Calculated properties

At the r2SCAN+rVV10 level, rhombohedral LaRh(BO3)2 [R-3] shows a total magnetic moment per atom of 0.0 Bohr magnetons per atom.

At the HSEsol level, orthorhombic BiCuTeBr2 [Pnma] shows a total magnetic moment per atom of 0.0 Bohr magnetons per atom.

According to HSE06+D3, rhombohedral LiSnF3 [R3m] has a total magnetic moment per atom of 0.0 Bohr magnetons per atom.

At the r2SCAN+rVV10 level, RbAsF6 [R-3] shows a total magnetic moment per atom of 0.0 Bohr magnetons per atom.

According to HSE06+D3, orthorhombic TiSCl [Pmmn] has a total magnetic moment per atom of 0.0 Bohr magnetons per atom.

At the PBE level, rhombohedral PtSnI6 [R3] shows a total magnetic moment per atom of 0.0 Bohr magnetons per atom.

According to r2SCAN, rhombohedral europium(II) carbonate [R3m] has a total magnetic moment per atom of 1.4 Bohr magnetons per atom.

According to r2SCAN, cubic Mn2RuOs [Fm-3m] has a total magnetic moment per atom of 1.5 Bohr magnetons per atom.

According to r2SCAN, Li3Ru4O9 [C2/m] has a total magnetic moment per atom of 0.2 Bohr magnetons per atom.

According to r2SCAN, trigonal AcAl2Ge2 [P-3m1] has a total magnetic moment per atom of 0.0 Bohr magnetons per atom.

At the r2SCAN level, monoclinic AgSnF8 [C2/m] shows a total magnetic moment per atom of 0.0 Bohr magnetons per atom.

At the r2SCAN level, trigonal Ca8NiC [P-3m1] shows a total magnetic moment per atom of 0.0 Bohr magnetons per atom.

According to PBE, hexagonal CaMgPd [P-62m] has a total magnetic moment per atom of 0.0 Bohr magnetons per atom.

At the r2SCAN+U level, cubic Cs2CeCuF6 [Fm-3m] (remark: the magnetic order is undecided) shows a total magnetic moment per atom of 0.1 Bohr magnetons per atom.

At the r2SCAN+rVV10 level, NaAgGa2O4 [I-4] shows a total magnetic moment per atom of 0.0 Bohr magnetons per atom.

At the PBE level, hexagonal SrZnSi [P63/mmc] shows a total magnetic moment per atom of 0.0 Bohr magnetons per atom.

According to PBE, Y2HgO4 [Fd-3m] has a total magnetic moment per atom of 0.0 Bohr magnetons per atom.

According to r2SCAN+rVV10, orthorhombic europium(II) hydride [Pnma] has a total magnetic moment per atom of 2.3 Bohr magnetons per atom.

At the r2SCAN+rVV10 level, monoclinic As2SeS2 [C2] shows a total magnetic moment per atom of 0.0 Bohr magnetons per atom.

At the r2SCAN+rVV10 level, CsN3 [C2/m] shows a total magnetic moment per atom of 0.0 Bohr magnetons per atom.

At the r2SCAN+rVV10 level, Tl3AuTeO5 [P-1] shows a total magnetic moment per atom of 0.0 Bohr magnetons per atom.

According to r2SCAN, cubic Rh2CrSn [Fm-3m] has a total magnetic moment per atom of 1.0 Bohr magnetons per atom.

According to r2SCAN, CaCu3Rh4O12 [Im-3] has a total magnetic moment per atom of 0.1 Bohr magnetons per atom.

At the r2SCAN level, tetragonal sodium octafluoroprotactinate(V) [I4/mmm] shows a total magnetic moment per atom of 0.0 Bohr magnetons per atom.

At the r2SCAN level, monoclinic Li2RaZn2O4 [C2/m] shows a total magnetic moment per atom of 0.0 Bohr magnetons per atom.

At the r2SCAN level, Co7Pt [P-6m2] shows a total magnetic moment per atom of 1.6 Bohr magnetons per atom.

According to r2SCAN, rhombohedral Zr3Te3S2 [R-3m] has a total magnetic moment per atom of 0.0 Bohr magnetons per atom.

According to PBE, silver orthoborate-I has a total magnetic moment per atom of 0.0 Bohr magnetons per atom.

At the PBE level, monoclinic Zr2Bi [C2/m] shows a total magnetic moment per atom of 0.0 Bohr magnetons per atom.

According to r2SCAN+rVV10, orthorhombic Cu2MnCl6 [Pnnm] has a total magnetic moment per atom of 0.3 Bohr magnetons per atom.

At the r2SCAN level, rhombohedral GdLuSeS [R3m] shows a total magnetic moment per atom of 0.0 Bohr magnetons per atom.

At the r2SCAN level, hexagonal TmMn6Ge6 [P6/mmm] (remark: 4f moments left out) shows a total magnetic moment per atom of 0.0 Bohr magnetons per atom.